Simulation summary

HSE06 (on a learned potential's structures, which DFT didn't relax again where its forces were small, with any size correction from that potential's own relaxations, and in HSE06's lattice) gives Co2RaF6 (space group Fm-3m, #225) (ion: F, by: vacancy, directions: 3) (remark: here with no correction for the supercell's size) a migration barrier for F by vacancies in all three directions, by HSE06 of 0.45 eV.
HSE06 (on a learned potential's structures, which DFT didn't relax again where its forces were small, with any size correction from that potential's own relaxations, and in HSE06's lattice) predicts that Co2ZnF6 (space group P42/mnm, #136) (ion: F, by: vacancy, directions: 3) has a migration barrier for F by vacancies in all three directions, by HSE06 of 0.64 eV.
HSE06 (on a learned potential's structures, which DFT didn't relax again where its forces were small, with any size correction from that potential's own relaxations, and in HSE06's lattice) gives ZnAgF3 (space group Pnma, #62) (ion: F, by: vacancy, directions: 3) a migration barrier for F by vacancies in all three directions, by HSE06 of 0.28 eV.